DFT results

cubic TiCu₂Al (space group Fm3̄m, #225), Zr(Ti), 1 in 8 by r2SCAN+SOC → substitution energy -0.10 eV
CoPtCu2 (space group P4mm), (110) surface, 5.6 Å film by GGA-PBEsol → mean distance to the nearest neighbour 2.463 Å, distance between the film's outermost nuclei 3.870 Å, shortest distance between two atoms 2.426 Å
KIrF6 (space group R-3m), (11-20) surface, 7.6 Å film by r2SCAN+rVV10 → electron affinity 6.88 eV
Sc2Al3Ge2, (100) film, about 10 Å thick (on the ordered crystal's own axes), with Mg for the outermost Al by r²SCAN → density of states within about 0.2 eV of the Fermi level 0.358 states/eV per atom
orthorhombic RhPdAu₇ (space group Imm2, #44) by GGA-PBEsol → energy of formation 0.03 eV per atom
Heusler MnCo₂Si, Pd(Co), 1 in 16 by HSE (remark: doubtful: it includes the strain energy of another functional's geometry) → substitution energy -0.90 eV
monoclinic Ir₃Zn₇ (space group C2/m, #12) by r2SCAN+SOC → density of states within about 0.2 eV of the Fermi level 0.275 states/eV per atom
monoclinic Zn₂Si₂As₃Sb (space group C2, #5) by HSE → calculated widest gap near the Fermi level 1.397 eV, calculated gap between filled and empty levels 1.397 eV